compound & case & theory & remark & result \\
\hline
silicon vacancy close to the Si(110)/SiO$_{2}$ interface & 1.0 Å into the Si from interface 1, at a site bonded to 1 O + 3 Si & HSE & one site in one model; includes a wider rearrangement of the stack; this method missed its lab check; includes rebonding & vertical CTL (-1 → 0) referenced to the Si VBM 0.71 eV; relaxation energy after the vertical transition from charge -1 to 0 0.41 eV; offset ΔQ of the potential energy minima in the configuration coordinate diagram, 0/-1 13.2 amu^½ Å \\
three-coordinated Si defect (2 × Si, 1 × O neighbors) near the interface of Si(001) with Al$_{2}$O$_{3}$ & 0.6 Å inside the Si from interface 2, where its bottom (001) surface meets Al$_{2}$O$_{3}$ & HSE & one site in one model; this method failed its lab check & vertical CTL (+1 → 0) referenced to the Si VBM 0.78 eV; relaxation energy after the vertical transition from charge +1 to 0 0.47 eV; vertical CTL (0 → +1) referenced to the Si VBM -0.09 eV; relaxation energy after the vertical transition from charge 0 to +1 0.39 eV; offset ΔQ of the potential energy minima in the configuration coordinate diagram, +1/0 3.1 amu^½ Å \\